* diamond cubic Si (space group Fd-3m, cubic), Sn(Si)–Cr(i) center, charge +1, spin 5/2, about C2v symmetry, nucleus: Si with 4 Si at 2.35 to 2.42 Å and 1 Cr at 2.74 Å, 2.74 Å from the atom with the most spin: HSE (remark: the isotropic part lacks core polarization) principal ²⁹Si hyperfine value (smallest in size) -0.44 MHz, principal ²⁹Si hyperfine value (middle in size) 3.61 MHz, principal ²⁹Si hyperfine value (largest in size) 4.11 MHz
* 4H-SiC, vanadium substituting for Si complexed with an interstitial F atom, 4H polytype, charge -1, spin 1/2, on the hexagonal site of Si, about Cs symmetry, nucleus: Si with 4 C at 1.89 to 1.91 Å, 3.11 Å from the atom with the most spin, mean of 2 alike: HSE (remark: a mean over unlike nuclei or directions; the isotropic part lacks core polarization) principal ²⁹Si hyperfine value (smallest in size) -6.06 MHz, principal ²⁹Si hyperfine value (middle in size) -6.71 MHz, principal ²⁹Si hyperfine value (largest in size) -8.81 MHz